DFT results

optB88-vdW predicts that the Ga1 K1 Po2(100) surface (space group I4/mcm, No. 140) (8.7 Å thick layer) (remark: doubtful: it includes the strain energy of another functional's geometry) has a surface energy of 0.33 J/m².